Simulation summary

aqueous species LaF(H2O)8²⁺, capped square antiprismatic, singlet by B3LYP-D4/C-PCM with no outer waters → interatomic distance between bonded lanthanum and fluorine atoms 2.382 Å, length of the shortest La–OH₂ bond 2.648 Å, greatest lanthanum–oxygen bond length to an aqua ligand 2.750 Å